DFT results

Within r²SCAN+rVV10, Ba3SrPtBi2 (No. 71) is found to have an energy separation ΔE to the next valence band of 0.04 eV.
KYCdSe3 (Cmcm) was studied in r²SCAN+rVV10, where its distance between the nearest cadmium and selenium atoms equals 2.59 Å, its distance between the nearest yttrium and selenium atoms equals 2.89 Å and its distance between the nearest potassium and selenium atoms equals 3.30 Å.
TlIn5S8 (Cm) was studied in r²SCAN, where its energy above the hull (EAH) equals 6 meV/atom, its crystal binding energy relative to isolated atoms equals 3.44 eV/atom, its ρ_calc equals 5.10 g/cm3 and its formation energy per atom including spin-orbit coupling equals -0.734 eV/atom.
BaAgAu3 (Cmcm) was studied in HSE06, where its theoretical Eg (with SOC) equals 0.00 eV.
Within r²SCAN+U, Na2CoCl4 (No. 62) is found to have a magnetization M of 0.00 Bohr magnetons per atom.
Ca3La2Pd2 (No. 12) was studied in r²SCAN, where its Ca-3d N(EF) per eV per Ca atom equals 0.51, its La-5d N(EF) per eV per La atom equals 1.68, its La-4f N(EF) per eV per La atom equals 0.11 and its Pd-4d N(EF) per eV per Pd atom equals 0.13.
Al3Sn(BO3)4 (No. 155) was studied in HSE06, where its max. abs. magnetic moment per Sn atom (within atomic spheres) equals 0.23 μB.
Within r²SCAN, La2O3 (No. 148) is found to have a me* of 0.68 mₑ.
Ni7Zn3 (No. 12) was studied in r²SCAN, where its formation energy from the elements equals -0.13 eV/atom.
BiAlO3 (No. 99) was studied in r²SCAN, where its mean Bi Bader volume equals 17.2 Å³, its mean Al Bader volume equals 3.4 Å³ and its mean O Bader volume equals 12.8 Å³.
Within r²SCAN, La2Au5Zn3 (No. 72) is found to have a number of electrons in occupied 3d states per Zn atom of 10 and an occupied Zn 3d band center relative to the Fermi level of -7.56 eV.
Within r²SCAN+rVV10, CuAsO4 (No. 12) is found to have a shear modulus of elasticity of 46.7 GPa, a Young modulus of 118 GPa, a Poisson ratio (ν) of 0.26, a ρ_calc of 5.36 g/cm3, a bulk modulus (K) of 48.3 GPa and an A^U of 41.
Y8CTe3Se3 (No. 166) was studied in r²SCAN+rVV10, where its lightness in the CIE L*a*b* color space equals 67, its color coordinate a* equals 3, its b* value equals 18 and its chroma C* equals 18.
Within r²SCAN+rVV10, La6OsI10 (P-1) is found to have an elastic modulus c11 of 35.3 GPa, an elastic modulus c12 of 9.2 GPa, an elastic modulus c13 of 7.4 GPa, an elastic modulus c22 of 37.9 GPa, an elastic modulus c23 of 9.4 GPa and an elastic modulus c33 of 30.3 GPa.
Within r²SCAN+rVV10, NbOBr2 (No. 5) is found to have a hole effective mass at 3° from the c axis of 4.9 mₑ, a hole mass 3° off the bc-plane normal of 6.0 mₑ and a b-axis hole effective mass of 32 mₑ.
Within HSE06, LaS2 (Pnma) is found to have a theoretical band gap of 1.30 eV.